Computed values

1. Al2TaC2 (Immm, No. 71): HSE06 calculated band gap 0.00 eV
2. La4Ni3PdO10 (P-1, No. 2): PET-OMat-S (machine-learned potential) volume 13.5 Å³ per atom